First-principles data

RhSn2 (Fm-3m), Sb substituting for Sn, 1 in 16
functional: SevenNet-0 (machine-learned potential)
substitution energy: 0.00 eV

Ba2PdAg3Bi4 (P-4m2), Mg substituting for Ag (4-fold site), 16.7% Mg
functional: r²SCAN
lattice constant a: 4.889 Å
lattice constant c: 12.05 Å
mean distance from the doped site to its 4 nearest neighbours: 2.877 Å
change in volume per atom: 0.154 %

Ca2 Sr1 Te3 (#71)
functional: LDA
remark: without LO-TO splitting
highest zone-center phonon frequency: 189 cm-1

Mn1 Pd6 Rh2 (#12)
functional: mBEEF
remark: not the ground state
density of states within about 0.4 eV of the Fermi level: 1.217 states/eV per atom
spin polarisation near the Fermi level: 10.53 %
largest spin moment on one atom: 4.142 μB

Ga2 Ge1 Na2 Se6 (#43), In<sub>Ge</sub>, 1 in 4
functional: HSE06
remark: doubtful
net spin moment of the cell: 1 μB

I6 Li2 Te1 (#148), ultrathin sheet, 2 layers
functional: HSE06+D3
remark: doubtful
mean electron effective mass: 1.51 m_e

P1 S1 Zr1(100) (#129), 5.3 Å film
functional: r²SCAN
mean distance to the nearest neighbour: 2.568 Å
distance between the film's outermost nuclei: 3.559 Å
shortest distance between two atoms: 2.522 Å

Ca2 O3 Zn1(100) (#36), 11.2 Å film
functional: HSE12s
computed smallest direct gap: 3.431 eV

Be2 Hg8 S1 Se6 Te3 (#5)
functional: r²SCAN
density: 7.394 g/cm³
mean distance to the nearest neighbour: 2.569 Å
lattice constant a: 6.014 Å
lattice constant b: 31.19 Å
lattice constant c: 6.014 Å
β of the conventional cell: 90.58 °

Hf2Nb2WC5 (R3m), P substituting for C (next to 6 Hf), 1 in 20
functional: MACE-MPA-0 (machine-learned potential)
substitution energy: 0.85 eV

Bi1 Ca2 O1 Sb1 Sr2 (#107)
functional: HISS+SOC
computed band gap: 1.16 eV

O8 Pt3 Zn2 (#12)
functional: MACE-MPA-0 (machine-learned potential)
shear modulus (Hill average): 26.10 GPa
Young's modulus (Hill average): 73.32 GPa
highest zone-centre vibration of the computed cell: 613.4 cm⁻¹
Poisson's ratio (Hill average): 0.405
longitudinal speed of sound in a polycrystal: 4.254 km/s
transverse speed of sound in a polycrystal: 1.703 km/s